DFT results

Al3Pt4TiY2 in #115 by r²SCAN → Pt–Al nearest-neighbor distance 2.45 angstrom, Ti–Pt nearest-neighbor distance 2.57 angstrom, Y–Pt nearest-neighbor distance 3.18 angstrom
AlCrMn2 in #225 by r²SCAN → Mn–Al nearest-neighbor distance 2.66 angstrom, Mn–Cr nearest-neighbor distance 2.66 angstrom